First-principles data

PBEsol predicts that the Si_{Ge}[0] defect (site 2 of 2) in monoclinic GeSi6 (space group Cm) (42-atom cell, Si-rich) (remark: doubtful: it relaxed to a cell whose proportions differ from the given one's by over 8%) has an E_form of 0.00 eV. rev-vdW-DF2 predicts that the Se_{Te}[0] defect (site 1 of 3) in triclinic Sb4SeTe5 (space group P-1) (30-atom cell) has an avg. 1NN radial relaxation around the defect (+ outward, − inward) of -0.050 Å and a largest displacement of a host atom of 0.064 Å. PBEsol predicts that Pb substituting for In in InAlN2 (space group I-42d) (under +1.2% of biaxial strain in the (001) plane (on the ordered crystal's own axes), 1 in 8) (remark: doubtful) has a total spin moment per cell of 0.107 Bohr magnetons and a maximum local spin moment of 0.017 Bohr magnetons. optB86b-vdW predicts that the (001) facet of B-Ta2O5 (space group C2/c) (8.0 Å film) has an electron affinity χ of 5.47 eV. Experiment gives Ta2O5 (phase not stated) an electron affinity of 3.3 eV.